DFT results

| crystal | symmetry | system | method | remark | result |
|---|---|---|---|---|---|
| GaN | - | pair made of a fluorine interstitial and a zinc substitutional on gallium, charge -1, spin 1/2, about Cs symmetry, nucleus: N with 4 Ga at 1.94 to 1.96 Å, 2.76 Å from the atom with the most spin | DD-PBE0 on HSE06 geometries | - | isotropic part of the nitrogen-14 hyperfine tensor 12.9 MHz; dipolar hyperfine coupling T of ¹⁴N (A∥ = A_iso + 2T) 4.13 MHz; ¹⁴N nuclear quadrupole coupling constant 0.20 MHz; site spin magnetisation (Voronoi-cell integration) 0.075 electrons |
| NbAl3 | I4/mmm | B bound to the Al vacancy, vacancy-trapped B, energetically preferred among inequivalent Al sites, 4 Nb and 8 Al nearest neighbours, vacancy creation counted, relative to α-rhombohedral B, extracted Al to the pure element | RPBE on rescaled r2SCAN geometries | not checked against measurements | E_sol (no ZPE) 1.83 eV |